wurtzite GaN, Be replacing Ga next to P replacing N, charge 0, spin 1/2, about Cs symmetry, nucleus: Ga with 3 N at 1.92 to 1.94 Å and 1 P at 2.24 Å, 2.24 Å from the atom with the most spin, mean of 2 alike
functional: HSE06
remark: the isotropic part lacks core polarization
isotropic ⁶⁹Ga hyperfine coupling a: -39.0 MHz
axial ⁶⁹Ga hyperfine coupling b (A∥ = a + 2b): 4.62 MHz